Calculated properties

[PBE0-D3(BJ)/SMD//B3LYP-D4] aqueous cleavage of the Si-O bond of Si(C3H7)(OH)2-OSiH3 (a cluster model of a low-k film or a silane's monolayer) by HF with H3O⁺, 3 further explicit waters, etchant at 1 mol/L, its parts already together, associative path (remark: this method missed its lab check; in ωB97M-V/SMD it lies below a neighboring minimum, so is no barrier from that side): relative Gibbs energy of TS3 (Si-O scission, 25 °C, separated reactants = 0) = 55.4 kJ/mol
[scalar-relativistic r2SCAN] N + Lu system (two neutral atoms in free space), lowest electronic state found, head-on collision, by centre-of-mass energy (remark: not checked against measurements): r_min at 1000 eV = 0.4533 Å, r_min at 3000 eV = 0.3052 Å
[B3LYP-D4/C-PCM] the first transition state in the aqueous cleavage of the Hf-O bond of Hf(OH)3-OHf(OH)3 (a cluster model of HfO2) by H3PO4, 3 further explicit waters, etchant at 1 mol/L, a path on which the metal first binds the new group; at this point: Hf-O forms: internuclear distance of the scissile Hf–O bond to the leaving group = 2.180 Å, magnitude of the unstable-mode frequency = 74 cm⁻¹, Hf-O distance (forming bond) = 2.984 Å, angle of the bond being formed to the leaving-group bond = 78 degrees
[harmonic transition-state theory on r2SCAN+rVV10//rev-vdW-DF2] the reaction HMe-amd* → Me-amd* + H* on Si-terminated NiSi2(111), HMe-amd: N,N'-dimethylacetamidine, Me-amd: N,N'-dimethylacetamidinate (remark: the same calculation in rev-vdW-DF2 missed its lab check on barriers): log₁₀ of the forward rate constant kf (s⁻¹) at 200 °C = 6.2, log₁₀ of the forward rate constant kf (s⁻¹) at 300 °C = 7.3, log₁₀ of the forward rate constant kf (s⁻¹) at 400 °C = 8.2, lg(k_rev/s⁻¹) at 300 °C, site-normalised, unit coverages = 3.4, log10 of the reactive sticking probability at 300 °C = 0.0
[r2SCAN+rVV10] bare Cu(111) slab, reaction [C2H5O]* + Hf(NEtMe)4 → NEtMe* + [C2H5O]Hf(NEtMe)3 (Hf(NEtMe)4 = tetrakis(ethylmethylamido)hafnium) at a full inhibitor layer of ethanol (bound by EtOH → C2H5O* + ½ H2; 4.7 per nm²), 1.48 nm² cell (remark: not checked against measurements; a surface atom is drawn up, over an unknown barrier): adsorbed-product state energy with respect to the isolated reactants = 0.23 eV, reaction energy to the fully separated products, referenced to the separated reactants = 1.04 eV
[scalar-relativistic MP2] Na + Br system (two neutral atoms in free space), lowest electronic state found, relative to the separate atoms (remark: not checked against measurements): V(r = 1.8 Å) = -0.004 eV, V(r = 2 Å) = -2.391 eV
[ωB97M-V/SMD//B3LYP-D4 with no outer waters] [PdCl4]²⁻ in aqueous solution, square planar, singlet: Pd–Cl Wiberg BO = 0.42
[ωB97M(2)//PBE0-D3(BJ)] gas-phase reaction PtHMe(cod) → Pt(cod) + CH4, cod: 1,5-cyclooctadiene (remark: not checked against measurements; the saddle lies below the separated products): single-step enthalpy barrier at 298 K = 118.0 kJ/mol
[scalar-relativistic MP2] Cs + Pb system (two neutral atoms in free space), lowest electronic state found, relative to the separate atoms (remark: not checked against measurements): V(r = 0.45 Å) = 6650.7 eV, V(r = 0.5 Å) = 4847.5 eV, V(r = 0.6 Å) = 2714.8 eV, V(r = 0.7 Å) = 1589.2 eV, V(r = 0.8 Å) = 981.7 eV, V(r = 0.9 Å) = 621.4 eV
[RPBE ΔSCF on r2SCAN+rVV10 geometries] gaseous 1-methoxy-2-methyl-2-propanol (Hmmp), C atom (bonded to 2 H, O and C), isolated molecule: C 1s BE (vs. E_vac, one-point calibration to experiment) = 291.82 eV, C 1s XPS peak shift in binding energy, referenced to C with 4 bonded H neighbours in CH4 vapour = 0.97 eV
[harmonic transition-state theory on RPBE//rev-vdW-DF2] elementary step CH3NCH2* → CH3N* + CH2* on NiSi(111) with mixed Ni/Si termination: log₁₀ of the forward rate constant kf (s⁻¹) at 200 °C = 2.6, log₁₀ of the forward rate constant kf (s⁻¹) at 300 °C = 4.6, log₁₀ of the forward rate constant kf (s⁻¹) at 400 °C = 6.1, lg(k_rev/s⁻¹) at 300 °C, site-normalised, unit coverages = 1.4, log10 of the reactive sticking probability at 300 °C = -1.4
[HSE06//r2SCAN+rVV10] (-111) surface of monoclinic ZrO2, bare at first, then loaded with 1.5 HF per nm², 1.33 nm² cell: E_HOMO of the slab (vs. vacuum level) = -7.32 eV, CBM of the slab vs. vacuum = -2.13 eV
[ωB97M-V//ωB97X-D3(BJ)] gas-phase dissociation ZnEt(CF3)⁺ → ZnEt + CF3⁺ (remark: not checked against measurements): dissociation energy (T = 0 K) = 2.93 eV
[LAK + Boltzmann transport with a constant mean free path] AuCu3-type ScIn3, r2SCAN structure (remark: the same calculation in r2SCAN missed its lab check): single-band carrier concentration at 295 K from the absolute value of the mean RH = 2.34 ×10²² cm⁻³, ratio of Hall mobility to mean free path (in nm) at 295 K = 2.23 cm² V⁻¹ s⁻¹
[r2SCAN meta-GGA] B1 magnesium oxide, Au atom occupying a Mg lattice site (Au(Mg)) (remark: the spin is unsure): number of unpaired electrons in the +3 charge state = 0.0, number of unpaired electrons in the +2 charge state = 1, number of unpaired electrons in the +1 charge state = 2, number of unpaired electrons in the 0 charge state = 1, number of unpaired electrons in the -1 charge state = 0.0, local magnetic moment on the Au atom in charge state +2, within its PAW sphere = 0.38 μB
[scalar-relativistic MP2] In + Cs system (two neutral atoms in free space), lowest electronic state found, relative to the separate atoms (remark: not checked against measurements): V(r = 2.8 Å) = 0.178 eV, V(r = 3 Å) = -0.149 eV